r2SCAN run on gersdorffite-Pca21 (nickel arsenic sulfide), (100) slab, 8.4 Å thick film finished: calculated bandgap = 0.00 eV
r2SCAN+SOC run on ScTe (scandium monotelluride) (P4/nmm, No. 129) finished: calculated bandgap = 0.00 eV
r2SCAN+rVV10 run on L12 GaFe3 (Pm-3m, No. 221), (311) slab, 6.5 Å thick film finished: calculated bandgap = 0.00 eV
PBE0 run on RhPS (P2_13, No. 198) finished: calculated bandgap = 2.93 eV
r2SCAN+D3(BJ)-ATM run on Ag2SiAs2 (I-42d, No. 122), (110) slab, 7.2 Å thick film finished: calculated bandgap = 1.10 eV
HSE06 run on Na6AsPS8 (Pm) finished: calculated bandgap = 3.49 eV
HSE06 run on Au3Yb (Pmmn, No. 59), (100) slab, 9.9 Å thick film finished: calculated bandgap = 0.00 eV
HSE06 run on MgCd2S3 (Cmc21), (100) surface, 12.2 Å film finished: calculated bandgap = 3.22 eV
r2SCAN run on AlCoIrTi (P4mm, No. 99), (110) slab, 4.3 Å thick film finished: calculated bandgap = 0.00 eV
HSE06 run on AlIn2Sb3 (Cm, No. 8), (010) slab, 11.5 Å thick film finished: calculated bandgap = 0.00 eV
HSE06 run on Pt3Mg (Pm-3m, No. 221) finished: calculated bandgap = 0.00 eV
optB86b-vdW+SOC run on UCuSb2 (P4/nmm), (100) surface, 6.4 Å film finished: calculated bandgap = 0.00 eV
r2SCAN run on Nb2TiZrN4 (P3m1, No. 156), (11-20) slab, 7.5 Å thick film finished: calculated bandgap = 0.00 eV
PBEsol run on IrMnTi4, (110) thin film, roughly 8 Å in thickness, outermost Ir sites occupied by Cu finished: calculated bandgap = 0.00 eV
HSE06 run on Ga2O3 (Pbcn) finished: calculated bandgap = 4.32 eV [experiment: Ga2O3 (β, C2/m): band gap = 4.7 eV (approximate)]
HSE06 run on PdVNb6 (I4/mmm, No. 139), (100) slab, 6.9 Å thick film finished: calculated bandgap = 0.00 eV